Ga at the Σ5 (310)[001] symmetric tilt grain boundary in fcc Ag, most stable interstitial site, one solute atom per 1.07 nm² / r²SCAN (remark: this method missed its lab check) / segregation energy from a substitutional site in bulk Ag (negative if bound) -0.22 eV